Calculated properties

polar orthorhombic (Pca21) Hf0.5Zr0.5O2 with Y on 6.25% of the cation sites and H on 3.12% of the anion sites, stress-free, one quasi-random Hf15Zr15Y2O62H2 cell, single domain, axis 1 the long one and 3 along the polarization as counted from fluorite by HSE06 hybrid DFT (remark: not checked against measurements) → stiffness tensor element c11 353 GPa, stiffness tensor element c22 399 GPa, stiffness tensor element c33 395 GPa, stiffness tensor element c23 130 GPa, stiffness tensor element c13 103 GPa, stiffness tensor element c12 136 GPa